First-principles data

Cu2VO3(PO4) (Cc), elements: P and V by r2SCAN+U+rVV10 => minimum P/V site-exchange energy -0.13 eV